Computed values

We ran r2SCAN+D3(BJ) on GaAlS3 (Cmc21) and found that its formation energy per atom is -1.1 eV per atom.
We ran PBEsol on IrCu8 (I4/mmm, tetragonal) (+0.75% uniaxial strain parallel to [110]) and found that its lowest zone-center optical phonon frequency (negative if imaginary) is 125.9 1/cm.
As measured, CuAg (amorphous) has a density of 9.75 g/cm³ (metallic glass). We ran r²SCAN on CuAg (I41/amd) and found that its density is 9.858 g cm⁻³, its average nearest-neighbor distance ⟨d_NN⟩ is 2.700 angstrom, its lattice parameter a is 3.819 angstrom, its c is 7.920 angstrom and its mean Cu-site bond distance (CN = 12) is 2.734 angstrom.
We ran PET-MAD-S 1.6 (machine-learned potential) on L12 ZrRh3 (Pm-3m, cubic) (biaxially strained by +3.6% in the (111) plane, cell otherwise fixed) and found that its energy relative to the unstrained structure is 56.31 meV/atom and its mean in-plane stress σ_∥ (positive = tensile) is 15.02 GPa.
When Ag3Al (Imm2, orthorhombic) is calculated with HSE06, the formation energy per atom is -0.1 eV per atom.
When BaCu4As2 (Cmmm, orthorhombic) ((100)-plane biaxial strain: +1.2%) is calculated with PET-OMAD-S (machine-learned potential), the lowest zone-center optical phonon frequency (negative if imaginary) is 21.03 1/cm.
When Ru3Ir (P-6m2) is calculated with PBEsol, the formation energy per atom is 0.0 eV per atom.
We ran r2SCAN+D3(BJ) on Zr2SnSSe5 (P3m1) and found that its hole eff. mass (directional harmonic avg.) is 0.315 m_e.